With DFT-r2SCAN, we obtain for ZrTi2V6Mn3 in #71 an avg. distance from Zr to its 14 NNs of 2.827 Å.
With DFT-r2SCAN, we obtain for Zr3NbTa2Au4 in Amm2 an avg. distance from Zr to its 14 NNs of 3.118 Å.